Computed values

crystal & symmetry & method & mean on site force constant (Ti) [N/m] & mean on site force constant (Ge) [N/m] & mean on site force constant (Si) [N/m] \\
\hline
ordered TiGe$_{1.5}$Si$_{0.5}$ & C222$_{1}$ & r2SCAN meta-GGA & 180 & 128 & 117 \\